{"formula": "amorphous indium gallium zinc oxide with an atomic ratio of In:Ga:Zn = 3:2:1", "case": "O atom (bonded to 2 In and 2 Ga; 2.73 Å from the defect) at an O vacancy holding two H (charge +2; as one H on metal and a hydroxyl; the missing O was bonded to 2 In, 1 Ga and 1 Zn; nearest metals Zn at 1.8 Å, Ga at 1.9 Å, In at 2.8 Å, In at 2.8 Å and In at 3.2 Å)", "xc": "r²SCAN", "remark": "not checked against measurements; a learned potential made the glass; without the cell's charged background, about 0.2 eV higher per unit of positive charge; with the core hole its sign may differ", "O 1s BE shift (initial state only) vs. mean O BE of the defect-free film [eV]": 0.66, "defect-induced initial-state shift in the O 1s binding energy of the same atom [eV]": 0.28}